| compound | space group | case | functional | out-of-plane displacement of outer oxygen atoms (positive away from the slab centre) [angstrom] |
|---|---|---|---|---|
| trigonal Ca$_{10}$(PO$_{4}$)$_{6}$Te | No. 147 | (10$\bar{1}$1)-oriented surface, terminated by O (out of CaO$_{2}$) over Ca (out of CaO), O (out of CaO), O, PO, CaO (out of CaO$_{2}$) and PO$_{2}$ | r2SCAN | -0.34 |